{"formula": "ordered Mg0.5Hg0.25Cd0.25S", "sg": "No. 121", "case": "electron transport", "xc": "HSE06 with spin–orbit coupling", "S (300 K, doping 1e+18 cm⁻³) [μV/K]": -301, "S (300 K, doping 1e+19 cm⁻³) [μV/K]": -126, "S (300 K, doping 1e+20 cm⁻³) [μV/K]": -33}
{"formula": "Ge3Se2S", "sg": "No. 12", "case": "p-type carriers", "xc": "r2SCAN with spin–orbit coupling", "remark": "The undoped crystal's own electrons and holes change the coefficient by 10 μV/K or more up to 10¹⁸ per cm³ at 300 K, up to 10¹⁹ at 600 K and up to 10¹⁹ at 900 K, and the second set's often at heavier doping and lower temperature too. Those values hang on the gap, and on giving electrons and holes the same relaxation time. r2SCAN can close a real gap. HSE06 gives these bands a gap of 0.15 eV", "S (300 K, doping 1e+18 cm⁻³) [μV/K]": 105, "S (300 K, doping 1e+19 cm⁻³) [μV/K]": 83, "S (300 K, doping 1e+20 cm⁻³) [μV/K]": 39}
{"formula": "Ba3OS2", "sg": "P-3m1", "xc": "r2SCAN+rVV10", "F_vib(50 K) [meV atom⁻¹]": 25, "F_vib(100 K) [meV atom⁻¹]": 19, "F_vib(200 K) [meV atom⁻¹]": -5, "F_vib(298 K) [meV atom⁻¹]": -40, "F_vib(600 K) [meV atom⁻¹]": -191, "F_vib(1000 K) [meV atom⁻¹]": -452}
{"formula": "CaZnF4", "sg": "I41/a", "case": "electrons", "xc": "HSE06 with spin–orbit coupling", "S (900 K, doping 1e+18 cm⁻³) [μV/K]": -563, "S (900 K, doping 1e+19 cm⁻³) [μV/K]": -366, "S (900 K, doping 1e+20 cm⁻³) [μV/K]": -180}